Calculated properties

crystal & space group & case & functional & remark & result \\
\hline
rhodium metal & No. 225 & (111) cleavage with He occupying interstitial sites on the fracture plane, 4.0 He per nm² or 1 per 4 primitive cells of the plane, neutral cell, cut between atomic planes 2.19 Å apart & RPBE on rescaled r2SCAN geometries & not checked against measurements; may be of another magnetic state & change in work of separation per He solute atom vs. the undoped crystal, without surface relaxation -3.28 eV; peak cohesive stress in unrelaxed cleavage, approximated by the stress at r2SCAN's peak-stress opening 13.2 GPa; estimated change in peak cohesive stress (σ$_{max}$ − σ$_{max}$,pure)/σ$_{max}$,pure at the r2SCAN peak-traction opening -55.8 % \\
α-cristobalite SiO2(101) with 4.9 single silanols per nm² & - & band of the O-H stretch of hydrogen-bonded OH bonded to Ge (the higher in wavenumber of 2 such; one mode per cell) at the reacting site after the step Ge-O-H* + Hf(NMe2)4 → Ge-O-Hf(NMe2)3* + HNMe2 (earlier: GeCl4 binds at O-H and loses Cl as HCl, then H2O replaces the grafted group's Cl with OH, releasing HCl (three times)), 1.6 nm² cell & rev-vdW-DF2 & such values missed their lab check in r2SCAN+rVV10; the product may have lower forms & harmonic vibrational wavenumber ν̃ 3245 cm⁻¹ \\
F in-diffusion saddle point for the Al termination of NiAl(100) & - & the most weakly bound atom of an adsorbed layer of 4.5 F atoms/nm² (3 per cell), with the others left on the surface, between its most stable site on the surface and that up to 2.15 Å deep & rev-vdW-DF2 & the saddle leads to a state with another adatom moved & largest atomic displacement in the host lattice caused by all the cell's fluorine atoms together 0.98 Å; host-lattice strain energy per cell due to all F atoms 1.92 eV \\
gas-phase dissociative electron attachment e⁻ + W(CO)5(NMe3) → W(CO)4(NMe3)⁻ + CO & - & - & PBE0-D3(BJ)//ωB97X-D3(BJ) & not checked against measurements & 0 K thermochemical limit for the reaction 0.53 eV \\
perfect face-centred cubic Cu & - & pulled normal to (321) at 0 K with the lateral lattice held and no shear, in its smallest cell, which allows no slip, tension positive & r2SCAN & - & normal stress σ$_{n}$ (ε = 30%) 22.2 GPa; normal stress σ$_{n}$ (ε = 33%) 21.8 GPa; normal stress σ$_{n}$ (ε = 36%) 21.3 GPa \\
amorphous indium gallium zinc oxide with an atomic ratio of In:Ga:Zn = 5:1:6 & - & Zn atom (bonded to 4 O; 3.75 Å from the defect) at an O vacancy (charge +2; the missing O was bonded to 4 Zn; nearest metals Zn at 2.5 Å, Zn at 2.6 Å, Zn at 2.6 Å, Zn at 2.9 Å and Zn at 3.0 Å) & LAK on r2SCAN geometries & such values missed their lab check; a learned potential made the glass & nuclear quadrupole coupling constant C_Q of ⁶⁷Zn 23.8 MHz \\
a-In-Ga-O (cation ratio In:Ga = 1:5) & - & O atom (bonded to 3 Ga; 3.23 Å from the defect) at an O vacancy (charge 0; the missing O was bonded to 3 Ga; nearest metals Ga at 1.5 Å, Ga at 1.5 Å, Ga at 3.4 Å, Ga at 3.7 Å and Ga at 3.7 Å) & LAK on r2SCAN geometries & such values missed their lab check; a learned potential made the glass; includes a lasting rearrangement of the glass & ¹⁷O C_Q 5.41 MHz \\
gaseous GaCl2(NH3) & - & name: amminedichlorogallium & G0W0@ωB97X-D3(BJ)//ωB97X-D3(BJ) & not checked against measurements & binding energy of occupied level 7 counted down from the HOMO, degenerate levels counted once 12.4 eV; binding energy of occupied level 8 counted down from the HOMO, degenerate levels counted once 12.9 eV; binding energy of occupied level 9 counted down from the HOMO, degenerate levels counted once 13.2 eV; binding energy of occupied level 10 counted down from the HOMO, degenerate levels counted once 15.5 eV; binding energy of occupied level 11 counted down from the HOMO, degenerate levels counted once 15.9 eV; binding energy of occupied level 12 counted down from the HOMO, degenerate levels counted once 18.9 eV \\
bare bixbyite In2O3(111) & - & surface In atom (bonded to 4 O, and to F of the adsorbate; 0.8 Å below the adsorbate-free surface's top heavy atom; one of 2 alike) beside reacted NF3 (split into NO (with O from the slab, on O) and 3 × F (on In)), coverage 0.56 per nm² & PBEsol ΔSCF on r2SCAN+rVV10 geometries & its lab check passed, but had no case like this; its calibration, in a metal, may not carry over; other products may be lower & In 3d5/2 core-level binding energy (CLBE, from the surface's pre-adsorption vacuum level, aligned to one measured peak) 449.66 eV \\
zinc blende AlN with Mg on 12.5% of the cation sites and Hf on 12.5% of the cation sites & - & stress-free, one quasi-random Al36Mg6Hf6N48 cell & HSE06 on r2SCAN+rVV10 geometries & not checked against measurements & valence band offset relative to the wurtzite phase (anion-aligned) -0.28 eV; ΔCBM vs. wurtzite, anion alignment -0.67 eV \\
a-In-Ga-O (cation ratio In:Ga = 1:1) & - & O atom (bonded to 1 In and 2 Ga; 3.45 Å from the defect) at an O vacancy holding one H (charge -1; as H on metal; the missing O was bonded to 3 In and 1 Ga; nearest metals Ga at 1.7 Å, In at 2.0 Å, In at 2.4 Å, In at 2.7 Å and In at 2.9 Å) & LAK on r2SCAN geometries & such values missed their lab check; a learned potential made the glass; the structure isn't a minimum in HSE06; it may ionize in a larger cell; metals trap two of the electrons, and in HSE06 such forms are almost never as stable as charge +1; the sign means little, as η is near 1 & ¹⁷O C_Q -4.44 MHz \\
freestanding rutile-type GeO$_{2}$ (P42/mnm) nanosheet with (101) faces and a thickness of 6 cation layers & - & 2×1 cell, with 5 HF taken up on each face per 46 Å² cell & r2SCAN+rVV10 & not checked against measurements & diagonal component of the surface stress tensor along the 8.81 Å cell edge (tension positive) -1.44 N/m; surface stress f$_{⊥}$ (perpendicular to the 8.81 Å cell edge, positive for tension) -1.53 N/m; surface shear stress magnitude along the 8.81 Å cell vector 0.34 N/m \\